Computed values

Li-Ta-Co-Ga compound LiTaCoGa (space group F-43m), carriers: electrons; PBEsol, with HSE06's band energies; electron valley factor: 2.9